| compound | space group | case | functional | result |
|---|---|---|---|---|
| InGaTe2 | I4/mcm | +0.8% uniaxial strain along [001] | PBEsol | min. optical phonon freq. at Γ (imag. as negative) -43.37 cm^-1 |
| TiSi3O8 | R-3m | R-3m site ordering, fraction of unlike pairs = 38% | PBEsol | density ρ 1.920 g cm⁻³; ⟨dNN⟩ 1.637 angstrom; length of lattice vector a 5.382 angstrom; unit-cell edge length c 53.80 angstrom |
| Mg3Cd3S4Se2 | Cm | sheared by +3.38% between the [010] and [001] axes | AM05 | mh* (harmonic average over directions) 0.495 mₑ |
| Pd-Ni-Cu-Sn compound PdNi6Cu2Sn3 | P-3m1 | - | r2SCAN | N(E) within ~0.4 eV of EF 0.542 states/eV per atom |